Compound, Symmetry, Case, Theory, Remark, γ_surf [J m-2]
Ag4Cu3 (1 0 0), "C2/m, no. 12", 9.4 Å film, EAM (force field), -, 1.1
AlGaIn2Se6 (0 0 1), "C2/c, no. 15", 7.9 Å film, HSE, -, 0.3
Mg4NbPd5 (1 0 1), "P4/mmm, no. 123", 8.7 Å film, r²SCAN, -, 1.6
HgC4N2H4Br2, C2/m, "(100) surface, 11.9 Å film", SevenNet-0 (machine-learned potential), -, 0.1
CuScSe2 (1 1 0), "C2/m, no. 12", 11.1 Å film, LDA, doubtful: it includes the strain energy of another functional's geometry, 0.8
Li2BaAs2, I4/mmm, "(100) surface, 11.2 Å film", GGA-PBEsol, -, 0.9
Al5Co6Ge (0 1 0), "Cmmm, no. 65", 6.0 Å film, r²SCAN, doubtful, 2.2
BiSb3Te6, P21/m, "(010) surface, 8.5 Å film", GGA-PBEsol, -, 0.3
La2N3OTa (1 0 0), "Immm, no. 71", 7.9 Å film, r²SCAN+rVV10, -, 1.5
Cu2NiRh (11-20), "R-3m, no. 166", 6.4 Å film, GGA-PBEsol, -, 2.3
AsCSc3 (1 0 0), "Cmcm, no. 63", 5.3 Å film, PET-OMat-S (machine-learned potential), doubtful: the cell isn't fully relaxed, 1.5
Cd5S3SeTe (0 1 0), "Imm2, no. 44", 8.5 Å film, HSE, -, 0.3
In2Pd4Ti3 (0001), "P-3m1, no. 164", 8.5 Å film, SevenNet-l3i5 (machine-learned potential), -, 1.3
La2NiSn4 (1 1 0), "Amm2, no. 38", 8.0 Å film, HSE, doubtful: it includes the strain energy of another functional's geometry, 1.0
GeNiTa (1 0 0), "Pnma, no. 62", 6.2 Å film, N12, doubtful: it includes the strain energy of another functional's geometry, 3.0
Au2CoLa5 (1 0 0), "Pbam, no. 55", 9.0 Å film, r²SCAN, -, 0.7
RuTaV2 (1 1 0), "F-43m, no. 216", 6.5 Å film, HSE, doubtful: it includes the strain energy of another functional's geometry, 3.0
AgAu2 (1 0 0), "Cmcm, no. 63", 4.1 Å film, EAM (force field), -, 1.0
In6Pd2Rh (11-20), "P-3m1, no. 164", 4.5 Å film, GGA-PBEsol, -, 1.0
Bi2MgO4 (0 1 0), "C2/m, no. 12", 8.4 Å film, r²SCAN, -, 0.9
CaO2, C2/c, "(010) surface, 8.9 Å film", GGA-PBEsol, -, 1.4
C2TaZr (1 0 1), "P4/nmm, no. 129", 9.1 Å film, HSE, doubtful: it includes the strain energy of another functional's geometry, 3.8
Y5CuGa4, P4/mmm, "(101) surface, 10.2 Å film", r²SCAN+SOC, doubtful: it includes the strain energy of another functional's geometry, 1.4
AgF4Sc (0 1 0), "P2_1/c, no. 14", 5.2 Å film, HSE, doubtful: it includes the strain energy of another functional's geometry, 0.2
BaPdSn (1 1 0), "P2_13, no. 198", 10.0 Å film, r²SCAN, -, 0.7
HgSSeZn (1 1 0), "P222_1, no. 17", 12.2 Å film, AM05, -, 0.3
MnFe3Co, Imm2, "(100) surface, 4.8 Å film", MEAM (force field), -, 2.1
AgAuZr2 (1 0 0), "I4/mmm, no. 139", 4.2 Å film, r²SCAN+SOC, doubtful: it includes the strain energy of another functional's geometry, 1.4
MgCuP, P63mc, "(11-20) surface, 9.9 Å film", LDA, doubtful: it includes the strain energy of another functional's geometry, 1.1
TaTiW2 (1 1 0), "F-43m, no. 216", 6.7 Å film, r²SCAN, -, 2.8
Hf5N4 (10-11), "R-3m, no. 166", 8.2 Å film, GGA-PBEsol, "doubtful: the cells may differ in a second way, such as a distortion that only some of them made, so their differences needn't come from the stated change", 2.3
Co3Cu3Ni (1 0 0), "I4mm, no. 107", 3.7 Å film, EAM (force field), -, 2.0